Computed values

Compound; Space group; Method; Volume [Å³/atom]
TaNi4Al5; P4/mmm; DFT-PBEsol; 13